First-principles data

At the r²SCAN+rVV10 level, a Hf substitutional on Ge in ordered GeSe$_{0.75}$S$_{0.25}$ (P$\bar{1}$, triclinic) (chemically ordered alloy, 2i lattice site, coordination shell of 1 S and 2 Se with mean radius 2.53 Å) (remark: a lower state may be missing; the spin is unsure; this charge state isn't settled) shows a Hf local moment for q = 0 (PAW sphere) of 0.57 μB.

At the r²SCAN level, Hf on Ge's site in alpha-quartz GeO2 (P3121) (remark: this charge state isn't settled) shows a Hf local moment for q = +3 (PAW sphere) of -0.04 μB.